{"compound": "niobium vanadium carbide NbV₂C", "space_group": "Cmcm, orthorhombic", "method": "SevenNet-l3i5 (machine-learned potential)", "Voigt–Reuss–Hill shear modulus [GPa]": 70.27, "Young's modulus (Voigt–Reuss–Hill average) [GPa]": 192.5, "Hill-averaged Poisson ratio": 0.369, "longitudinal wave velocity of the polycrystalline aggregate [km/s]": 6.801, "transverse elastic wave velocity in the polycrystal [km/s]": 3.094, "Debye temperature from elastic constants [K]": 457.4}
{"compound": "calcium lanthanum telluride CaLa₂Te₃", "space_group": "P3̄m1, trigonal", "method": "PET-OMat-S (machine-learned potential)", "Voigt–Reuss–Hill shear modulus [GPa]": 21.17, "Young's modulus (Voigt–Reuss–Hill average) [GPa]": 55.04, "C11 [GPa]": 71.65, "C12 [GPa]": 26.37, "C13 [GPa]": 38.54, "C33 [GPa]": 62.79}